Within GGA-PBE, AuNbCSn [P3m1] (at 0.5 GPa) (remark: doubtful) is found to have a mean distance d$_{avg}$ of the 3 nearest atoms from the Au site of 2.105 Å.